Simulation summary

InRu<sub>3</sub>V<sub>2</sub> (P4/mmm), neutral missing Ru atom (Va<sub>Ru</sub>) (4-fold site), 24-atom cell, from the pure elements; vdW-DF3-opt1 (remark: doubtful: it includes the strain energy of another functional's geometry); formation energy: 1.1 eV
CuIn<sub>2</sub>La, (001) film, about 11 Å thick (on the ordered crystal's own axes), with Al for the outermost In; PBEsol; mean distance to the nearest neighbour: 2.773 Å; height between the outermost atoms: 9.572 Å; distance from a replaced site to the nearest atom of the rest of the film: 2.652 Å
GeNi<sub>2</sub> (P6<sub>3</sub>/mmc), Zr incorporated on the Ni sublattice (ZrNi) (14-fold site), 1 in 24; LDA (remark: doubtful: it includes the strain energy of another functional's geometry); substitution energy: -0.1 eV
AgAsLi<sub>2</sub>S<sub>4</sub> (I-42m); HSE06; formation energy: -0.7 eV per atom
Mg3BN3 (P4/mmm), Sb substituting for Mg (5-fold site), 1 in 24; r2SCAN; lattice constant a: 3.137 Å; lattice constant c: 7.703 Å; mean distance from the doped site to its 5 nearest neighbours: 2.316 Å; change in volume per atom: 1.597 %
CoPt<sub>2</sub>Sc (P4/mmm); HISS (remark: doubtful); volume: 15 Å³ per atom
AlHf<sub>2</sub>Ni<sub>4</sub>Zn (10-10) (P-3m1), 7.0 Å film; HSE06; work function: 3.8 eV
In6P5As (Pm), Te substituting for P (site 2 of 5), 1 in 10; PET-OMat-S (machine-learned potential); substitution energy: 0.1 eV